With r2SCAN+rVV10, we obtain for La$_6$SeCl$_8$ [R-3, #148] a plasma frequency of 2.96 eV, a rms Fermi velocity of 4.19 ×10⁵ m/s, a resistivity times mean free path of 25.4 ×10⁻¹⁶ Ω m², a lowest plasma frequency of 0.28 eV, a highest plasma frequency of 3.62 eV and a resistivity times mean free path along best axis of 17.0 ×10⁻¹⁶ Ω m².